Calculations on Ga5Ni3Zr2 (Cmc21) with r2SCAN yield a formation energy of -0.6 eV/atom.